Calculated properties

When a selenium antisite on the sulfur site (Se_S) in rhombohedral Zn4Se3S (R3m, rhombohedral) (in the growth regime where the defect forms most readily) is calculated with r²SCAN with HSE06 band edges (remark: Its formation energy is below zero at every Fermi level, so either the crystal takes up this defect in bulk, or a competing phase that would limit it isn't listed), the formation energy with Fermi level in mid gap is -0.13 eV.
We ran r²SCAN with HSE06 band edges on the phosphorus vacancy (V_P) in monoclinic Mg2Si2AsP3 (C2, monoclinic) (Wyckoff 4c, x = 0.25, y = 0.26, z = 0.71, in the chemical potential limit that most favors the defect) (remark: further charges may be stable) and found that its formation energy with Fermi level in mid gap is 2.69 eV.